Computed values

(CH3)2NNH2(ads) → CH3N(CH2)NH2(ads) + H(ads) on Ru(0001) at a F precoverage of 11.8 nm⁻², A = 1.02 nm² / harmonic transition-state theory on RPBE//rev-vdW-DF2 (remark: the barrier may be too high, as the path starts above the reactants' lowest state; any barrier to entering the layer is left out; may be too fast, as any rise to the separated fragments isn't counted) / log10 of the reaction probability per collision from the gas (300 °C, if the layer doesn't block it) -12.1